{"formula": "ordered CoPSe0.75S0.25", "sg": "R3", "xc": "DFT-PBEsol", "volume [Å³ per atom]": 13.7}
{"formula": "CsLuGaF7", "sg": "Amm2", "xc": "SOGGA", "formation energy [eV per atom]": -3.15}